An N atom (bonded to 2 C and Si; accepting an H bond from O) of intact adsorbed SiH(NMe2)3 on amorphous InGaZnO4 with 6.9 OH per nm² (coverage 0.86 per nm²) was studied in r²SCAN ΔSCF on r²SCAN+rVV10 geometries (remark: not checked against measurements; one small patch, and a learned potential made the glass; the surface is metastable, as it has a lower form; at best metastable, as a reacted form is lower), where its N 1s core-level shift relative to N bonded to 2 C and Si in gas-phase SiH(NMe2)3 equals -0.46 eV, its initial-state contribution to ΔE_B(N 1s), referenced to the N site with one Si and 2 C neighbors in HSi[N(CH3)2]3(g) equals 0.77 eV and its final-state (screening) part of the N 1s shift (relative to N bonded to 2 C and Si in gaseous SiH(NMe2)3) equals -1.23 eV.